First-principles data

HSE06 gives Pb substituting for Na (site 1 of 2) in Na2NiGaF7 (Imma) (1 in 8) (remark: not the ground state) a substitution energy of 4.97 eV. PBEsol gives silicon replacing arsenic (Si<sub>As</sub>) in Ta<sub>4</sub>C<sub>2</sub>SbAs (P-6m2) (1 out of 4) a substitution energy of 0.40 eV. MACE-MPA-0+D3(BJ) (machine-learned potential) predicts that Ga substituting for Sn (site 2 of 2) in a sheet of HfSn2PtSe8 (1 in 6) has a substitution energy of 0.20 eV. PET-OMat-S (machine-learned potential) gives copper replacing platinum (Cu<sub>Pt</sub>) in MnP-type PtSi (1 out of 16) a substitution energy of 1.51 eV. PBEsol predicts that cadmium replacing tin (Cd<sub>Sn</sub>) in AuAg<sub>2</sub>Sn (P4/mmm) (1 out of 8) has a substitution energy of -0.21 eV. MACE-MPA-0 (machine-learned potential) gives Mo substituting for W (site 1 of 2) in W2Ru3Ir3 (P-6m2) (1 in 6) a substitution energy of 0.21 eV. r²SCAN predicts that Cs on the Rb site in cubic rubidium hexaiodopalladate (1-in-8 replacement) has a substitution energy of -0.24 eV. LDA gives Ca substituting for Pd in δ-Pd2Al3 (P-3m1) (1 in 18) (remark: doubtful: it includes the strain energy of another functional's geometry) a substitution energy of 3.74 eV. HSE06 predicts that Au substituting for Ga (site 1 of 2) in monoclinic Ga2S3 (Cc) (1 in 24) has a substitution energy of 3.89 eV. HSE06 gives molybdenum replacing tin (Mo<sub>Sn</sub>) in IrSn (P-3m1) (1 out of 18) a substitution energy of 1.55 eV. r2SCAN+rVV10 predicts that sulfur replacing selenium (S<sub>Se</sub>) (site 3 of 3) in ZrMoSe<sub>3</sub>Te (P3m1) (1 out of 12) has a substitution energy of -0.59 eV. HSE06 gives silver replacing zinc (Ag<sub>Zn</sub>) in β-ZnMoO<sub>4</sub> (1 out of 4) (remark: doubtful: this method may have relaxed the cell to another structure than the given one) a substitution energy of 3.82 eV.